Compound; Symmetry; Method; Electron effective mass m* [m_0]
rhombohedral Li₂KSb; R3m, rhombohedral; SCAN; 0.23